DFT results

[HSE06] Nb3Ti2N5 (space group C2/m), (001) facet, 9.7 Å thick layer: E_vac − E_F = 3.10 eV
[PBEsol] Al2MoZr3N2 (space group P3m1), (11-20) facet, 7.9 Å thick layer: E_vac − E_F = 3.27 eV
[HSE06] molybdenum diarsenide (MoAs2) (space group C2/m), (110) facet, 12.1 Å thick layer: E_vac − E_F = 4.76 eV
[PBEsol] PuSbTe (space group P4/nmm), (100) facet, 8.5 Å thick layer: E_vac − E_F = 4.12 eV
[mBEEF] VW3 (space group Fm-3m), (110) surface, 4.4 Å film: E_vac − E_F = 4.73 eV
[r2SCAN] CoTi (space group Cmcm), (001) facet, 4.0 Å thick layer: E_vac − E_F = 4.08 eV
[r2SCAN] SnTa (space group P213), (001) facet, 13.5 Å thick layer: E_vac − E_F = 4.19 eV
[PBEsol] Al3TaTi2 (space group Cmmm), (010) facet, 5.9 Å thick layer: E_vac − E_F = 4.10 eV
[LDA] CrMo (space group Cmmm), (010) facet, 12.8 Å thick layer: E_vac − E_F = 4.54 eV
[HSE03+SOC] AuAsTe (space group Cm), (010) facet, 8.0 Å thick layer: E_vac − E_F = 4.58 eV
[r2SCAN+SOC] Ga3NbTi4 (space group I4/mmm), (100) facet, 10.9 Å thick layer: E_vac − E_F = 4.55 eV
[PBEsol] beta-cobalt metal, (111) facet, 6.0 Å thick layer: E_vac − E_F = 5.16 eV; vs expt.: Co (fcc, Fm-3m): work function 5 eV